Simulation summary

| crystal | space group | system | functional | remark | result |
|---|---|---|---|---|---|
| the reaction AlH2Br* → AlHBr* + H* on W(110) | - | - | r2SCAN+rVV10//rev-vdW-DF2 | this method puts whole depositions too far uphill | energy of reaction with all species adsorbed separately -0.24 eV |
| gas-phase reaction BCl2(Me-amd) → BCl(Me-amd) + Cl | - | Me-amd: N,N'-dimethylacetamidinato | r2SCAN-D4//PBE0-D3(BJ) | not checked against measurements | bond dissociation energy at 298 K (as an enthalpy) 422.1 kJ mol⁻¹ |
| Si | Fd-3m, No. 227 | (111) ISF, under 2% tensile biaxial strain in the plane, repeated every 44 Å | r²SCAN | not checked against measurements | theoretical reference band gap, defect-free bulk 0.652 eV |
| HfO<sub>2</sub> | Pca2<sub>1</sub>, No. 29 | Ar<sub>i</sub> center, in the growth that favours it most, with chemical potentials relative to the elements of 0 eV for Ar | r2SCAN with HSE06 band edges | a lower state may be missing; the guest may have taken a host atom's site; not checked against measurements | formation energy in the +3 charge state with the Fermi level at the valence band maximum 3.74 eV; formation energy in the +2 charge state with the Fermi level at the valence band maximum 4.29 eV |
| gaseous Hf(NMe2)(OH)2 | - | name: (dimethylamido)dihydroxohafnium | ωB97X-D3(BJ) | - | Hf Hirshfeld charge 0.61 e; q<sub>Hirshfeld</sub>(NMe2) -0.15 e; Hirshfeld q(OH) per ligand -0.23 e; unpaired spin population on hafnium from Hirshfeld analysis 0.94; Hirshfeld spin density on the NMe2 ligand 0.02; Hirshfeld spin population ρ<sub>s</sub> of each hydroxo group 0.02 |
| S in place of one Ta atom 1.3 Å below the Al-terminated Al3Ta(110) surface | - | S relaxes off the site | RPBE on rescaled rev-vdW-DF2 geometries | the same calculation in rev-vdW-DF2 missed its lab check on pure metals; metastable, as the impurity lies over 1 eV lower away from the site | S_Ta defect formation energy with chemical potentials from gas-phase H<sub>2</sub>S minus H<sub>2</sub> for S and the elemental solid for Ta 2.08 eV; ΔE<sub>seg</sub> (this site minus the equivalent site at 4.0 Å depth) 0.25 eV |
| first activated complex formed as HF splits the silicon–oxygen bond of Si(OSiH<sub>3</sub>)<sub>2</sub>(OCH<sub>3</sub>)-OSiH<sub>3</sub> (a cluster mimicking SiO<sub>2</sub>) in aqueous solution | - | 3 further explicit waters, etchant at 1 mol/L, associative path; at this point: Si-F forms and H transfer | ωB97M-V/SMD//B3LYP-D4 | - | WBI(Si–O_leaving) 0.72; partial charge on the central Si from IAO population analysis 1.89 e; IAO partial charge of the leaving oxygen atom -1.00 e; Wiberg index of the developing Si···F bond 0.23 |
| InGaZnO<sub>4</sub> | P2/m, No. 10 | V<sub>Ga</sub>-V<sub>O</sub> complex, with its cations ordered, in its lowest form at each charge | HSEsol | the supercell may bias an open shell's anisotropy; not checked against measurements | algebraically smallest eigenvalue of P<sub>ij</sub>, the elastic dipole tensor, in the 0 charge state (positive if the crystal expands) 0.8 eV; intermediate eigenvalue of the elastic dipole tensor in charge state 0 (positive for lattice expansion) 5.6 eV; largest eigenvalue of the defect force-dipole tensor at charge 0 (positive when the defect expands the lattice) 7.2 eV |
| bare α-quartz SiO2(0001), closed by siloxane bridges | - | band of the antisymmetric Si-O stretch of O bonded to Hf and two Si (the higher in wavenumber of 2 such; one mode per cell) at the reacting site after the step HfCl4 → HfCl3* + Cl*, 1.4 nm² cell | GGA-PBEsol | such values missed their lab check in r2SCAN+rVV10; the product may have lower forms | harmonic normal-mode frequency 1035 cm⁻¹ |
| Ta<sub>2</sub>N | P-31m, No. 162 | Au in solid solution, rich limits set by the pure elements or spontaneous vacancies, ignoring other compounds | optB86b-vdW on r2SCAN geometries | not checked against measurements | activation energy for interstitial diffusion at equilibrium under Ta-rich conditions, referenced to the most stable site 5.15 eV; activation energy for interstitial diffusion at equilibrium under N-rich conditions, referenced to the most stable site 6.70 eV |
| NO adsorbed on Sc/Si-terminated ScSi(010) (axes c < a < b) | - | - | r2SCAN+rVV10//rev-vdW-DF2 | the same calculation in rev-vdW-DF2 missed its lab check | adsorption energy, with more negative values meaning stronger binding -3.49 eV; E<sub>f</sub> [NH<sub>3</sub>(g)/H<sub>2</sub>O(g)/H<sub>2</sub>(g) reference] 0.97 eV |
| amorphous In-Ga-Zn-O (In:Ga:Zn = 10:1:1) | - | O atom (of a hydroxyl; neighbours In at 2.10 Å (which has 6 O), In at 2.20 Å (6 O), In at 2.27 Å (6 O); H at 1.037 Å; 1.04 Å from the defect) at interstitial H (charge +1; as a hydroxyl; nearest metals In at 2.5 Å, In at 2.6 Å, In at 2.8 Å, In at 2.9 Å and In at 2.9 Å), 1 eV broadening, energy scale calibrated to ZnO's measured peak | r2SCAN with a full core hole | not checked against measurements; a learned potential made the glass; the structure isn't a minimum in HSE06; includes a lasting rearrangement of the glass | O K-edge absorption cross section at the 1st of 2 peaks 0.63 Mb; oxygen K-edge photoabsorption cross section at peak 2 of 2 1.48 Mb |
| Sr<sub>3</sub>Sn<sub>5</sub> | Cmcm, No. 63 | r2SCAN structure, axes b < a < c | r2SCAN + Boltzmann transport with a constant mean free path | this method missed its lab check; the bands' parts of the mean Hall coefficient nearly cancel, so unequal scattering could change even its sign | ordinary R<sub>H</sub> (B ∥ a, B → 0, 295 K) 2.42 ×10⁻¹⁰ m³/C; ordinary Hall coefficient R<sub>0</sub> at 295 K in a weak field parallel to b (negative for electron-like carriers) 0.865 ×10⁻¹⁰ m³/C; low-field ordinary R<sub>H</sub> (295 K, H ∥ c) 0.049 ×10⁻¹⁰ m³/C; direction-averaged ordinary low-field Hall coefficient R<sub>H</sub> at 295 K (negative for electrons) 1.11 ×10⁻¹⁰ m³/C |
| β-Si<sub>3</sub>N<sub>4</sub>(0001) with mixed NH<sub>2</sub> (6.0 per nm²) and NH (6.0 per nm²) termination | - | reaction N-H* + N-SiHCl2* → (N)2SiHCl* + HCl (later ligand exchange; following N-H* + SiHCl3 → N-SiHCl2* + HCl; the grafted Si is bonded to one NH of the surface), 1.50 nm² cell | RPBE//r2SCAN+rVV10 | r2SCAN+rVV10 missed its lab check on barriers; a higher saddle may lie on the way; the saddle covers only a later part of the step | activation energy 1.64 eV; energy barrier of the reverse surface reaction, from adsorbed products 0.38 eV; overall barrier height, largest energy difference between any state and a later, higher one, counting desorption 1.64 eV |
| Zr_Al in the topmost plane of θ-CuAl<sub>2</sub>(001) (Al termination) | - | - | rev-vdW-DF2 | this method missed its lab check on pure metals | E<sub>sub</sub> (Zr replacing Al, solid Zr and Al as references) -0.12 eV; ΔE<sub>seg</sub> (this site minus the equivalent site at 4.7 Å depth) 0.40 eV |
| 4H-SiC | - | W<sub>i</sub> center, 4H polytype, charge +3, spin 1/2, about Cs symmetry, nucleus: Si with 4 C at 1.77 to 2.04 Å and 1 W at 2.33 Å, 2.33 Å from the atom with the most spin, mean of 2 alike | HSE | the isotropic part lacks core polarization | isotropic part of the ²⁹Si hyperfine tensor 17.9 MHz; A<sub>dip</sub>(²⁹Si) (A∥ = A<sub>iso</sub> + 2A_dip) -1.75 MHz |
| cubic GaP | - | V<sub>Ga</sub>-V<sub>P</sub> complex, charge +2, spin 1, about Cs symmetry, nucleus: Ga with 4 P at 2.35 to 2.37 Å, 4.43 Å from the atom with the most spin, mean of 2 alike | HSE | the isotropic part lacks core polarization | smallest-magnitude principal value of the ⁶⁹Ga hyperfine tensor -20.2 MHz; intermediate-magnitude principal value of the ⁶⁹Ga hyperfine tensor -22.0 MHz; largest-magnitude principal value of the ⁶⁹Ga hyperfine tensor -23.3 MHz |
| gas-phase dissociative electron attachment e⁻ + RhCp(PH3) → Rh(PH3) + Cp⁻ | - | - | B2GP-PLYP-D3(BJ)//ωB97X-D3(BJ) | not checked against measurements; a ground state's spin is unsure | thermodynamic energy threshold E<sub>thr</sub> at 0 K 1.08 eV |
| gas-phase electron–MoO<sub>2</sub>ClBr collision process yielding the MoO<sub>2</sub>Cl⁺ fragment ion, a neutral Br atom and 2 free electrons | - | - | r2SCAN-D4//ωB97X-D3(BJ) | not checked against measurements | thermodynamic energy threshold E<sub>thr</sub> at 0 K 13.01 eV |
| gaseous GeH2Cl | - | name: chlorogermyl radical | ωB97M-V//ωB97X-D3(BJ) | - | energy change of the cation on relaxation from the neutral geometry -1.00 eV; negative-ion energy change on relaxing from the neutral's geometry -0.78 eV |
| H adatom on bcc Mo(110), one per surface cell | - | 112 Å² surface cell | LAK + Boltzmann transport | the same calculation in r2SCAN missed its lab check | non-specularity 1 − p of electron scattering (0 if specular) 0.177; current-direction-averaged slope of film resistivity versus inverse thickness per surface, thick-film limit 1.93 μΩ cm nm; (ρ − ρ<sub>bulk</sub>)·d per surface of a thick film, current parallel to [001] 2.33 μΩ cm nm; (ρ − ρ<sub>bulk</sub>)·d per surface of a thick film, current parallel to [1-10] 1.54 μΩ cm nm; non-specular (diffuse) scattering cross section per defect 9.4 Å²; increase in ρt over the clean surface, normalized to 1 defect per nm² 1.03 μΩ cm nm |
| gas-phase dissociation ScCl2(OiPr)⁻ → ScCl2 + OiPr⁻ | - | - | ωB97M-V//ωB97X-D3(BJ) | not checked against measurements | dissociation energy D_0 4.59 eV |
| the gas-phase reaction MoOF4 + SiH(OSiH3)3 → MoH(OSi(OSiH3)3)F4 | - | second reactant: a molecular model of a hydride; surface modeled: silica | ωB97X-D3(BJ) | - | S(TS) − S(separated reactants) at 298 K and 1 bar on the singlet spin surface -182.9 J/(mol K); ZPE contribution to ΔH‡ relative to the separated reactants on the singlet surface 2.8 kJ mol⁻¹ |
| reaction Ru(PhEt)(chd)* → Ru(chd)* + PhEt* on Ru(0001) precovered with 1.3 PhEt per nm² | - | 1.59 nm² cell, PhEt: ethylbenzene, chd: 1,3-cyclohexadiene | r2SCAN+rVV10//rev-vdW-DF2 | the same calculation in rev-vdW-DF2 missed its lab check on clean surfaces' barriers; the clean surface's value is doubtful; the saddle is mainly another motion than the bond's breaking | transition-state destabilization relative to the clean surface, both energies referenced to the gas (positive = less stable) 0.48 eV |